MGGAC run on ordered GeSe0.5Te0.5 (R3m, No. 160), two-dimensional (2D) nanosheet, 1L (remark: doubtful) finished: ionisation energy = 4.5 eV